Calculated properties

* Na3Cd4SbS8 (space group P-43m, no. 215): HSE06 computed smallest direct gap 1.57 eV, computed fundamental gap including spin–orbit effects 1.55 eV